AgSn2Bi (001) (#63), 4.3 Å film by hybrid DFT (HSE06) -> computed band gap 0.00 eV